hexagonal lanthanum(III) oxide, iron dopant on a lanthanum site, charge 0, spin 5/2, about C3v symmetry by PBEsol on HSE06 geometries → total spin population on the Fe atoms 3.90 electrons, total spin population on the La atoms 0.08 electrons, total spin population on the O atoms 1.02 electrons
zircon-type hafnium orthosilicate, iron dopant on a hafnium site, charge 0, spin 3, about C1 symmetry by PBEsol on HSE06 geometries (remark: the ground state is unsure; not a gapped ground state in this method) → total spin population on the Fe atoms 4.12 electrons, total spin population on the Hf atoms 0.00 electrons, total spin population on the O atoms 1.85 electrons, total spin population on the Si atoms 0.03 electrons